First-principles data

Compound; Symmetry; System; Theory; Nearest-neighbour Cu–Te distance, charge state -2 [Å]; Cu dopant offset from the lattice site at q = -2 [Å]
BiSbTe3; P2/m; copper incorporated on the bismuth sublattice, alloy with an ordered atomic arrangement; HSE06 hybrid DFT; 2.56; 1.14